Simulation summary

DFT (r2SCAN) predicts that Co4 Ir3 (R-3m, no. 166) has a magnetization M of 1.24 Bohr magnetons per atom. HISS predicts that a (100) slab of Ge2 Mn1 Rh1 Sr1 (t ≈ 8 Å, outermost Mn atoms replaced with Cu) has a magnetization M of 0.33 Bohr magnetons per atom. r2SCAN+SOC gives Cs1 S2 V1 (C2/c, no. 15) a magnetization M of 0.00 Bohr magnetons per atom. hybrid DFT (HSE06) predicts that NbCoNiAl (F-43m) has a magnetization M of 0.66 Bohr magnetons per atom. DFT (PBEsol) gives a (001) slab of Co7 Ti2 (≈12-Å-thick layer) a magnetization M of 0.86 Bohr magnetons per atom. hybrid DFT (HSE06) predicts that a (010) film of Ni5Si (about 11 Å thick, with Pt for the outermost Ni) has a magnetization M of 0.42 Bohr magnetons per atom. DFT (r2SCAN) gives Cr1 Fe4 Mn1 Pd4 Pt2 (P-1, no. 2) a magnetization M of 1.79 Bohr magnetons per atom. hybrid DFT (HSE06) gives KUO3 (Pm-3m) a magnetization M of 0.20 Bohr magnetons per atom. BLYP predicts that Ir1 O8 Ru1 Sr4 (Cmmm, no. 65) has a magnetization M of 0.17 Bohr magnetons per atom. DFT (r2SCAN) gives the Al2 Ga1 Mn1 (100) surface (I4/mmm, no. 139) (3.7-Å-thick slab) (remark: doubtful: the cell's symmetry or starting geometry may have kept it from a lower structure) a magnetization M of 0.38 Bohr magnetons per atom. rMS-RPBEl predicts that a nanosheet of Mn1 S2 (R-3m, no. 166) (number of layers: 3) has a magnetization M of 0.99 Bohr magnetons per atom. MS-PBEl predicts that Al2 Fe1 Ru1 (Fm-3m, no. 225) has a magnetization M of 0.28 Bohr magnetons per atom. DFT (PBEsol) gives the Co1 Fe2 Ni2 (10-11) surface (R-3m, no. 166) (8.6-Å-thick slab) a magnetization M of 1.64 Bohr magnetons per atom. hybrid DFT (HSE06) predicts that the Cr1 N5 Ti2 Zr2 (110) surface (I4mm, no. 107) (4.4-Å-thick slab) (remark: not the ground state) has a magnetization M of 0.36 Bohr magnetons per atom. r2SCAN+rVV10 gives the Fe1 O6 Pb2 Ta1 (100) surface (I4/m, no. 87) (8.4-Å-thick slab) (remark: not the ground state) a magnetization M of 0.50 Bohr magnetons per atom. DFT (r2SCAN) gives the Co2 Fe6 N1 (101) surface (I4/mmm, no. 139) (16.5-Å-thick slab) a magnetization M of 2.29 Bohr magnetons per atom.